{"formula": "SrCu2Te2", "sg": "I4/mmm", "xc": "HSE12s+SOC", "remark": "without LO-TO splitting", "ω_max(Γ) [1/cm]": 137}